Simulation summary

With r²SCAN+rVV10, we obtain for La2O3(0001) (hexagonal), starting from the bare surface, with 3.3 O per square nanometre exchanged for 2 Br apiece (periodic surface cell, 1.20 nm² in area) (remark: a rebuilt layer, which a real surface needn't reach; from a provisional projection) a mean Br-La ICOHP for added bromine bonded to 3 La of -2.36 eV and an avg. Br-La bond order from ICOBI, added Br on 3 La of 0.40.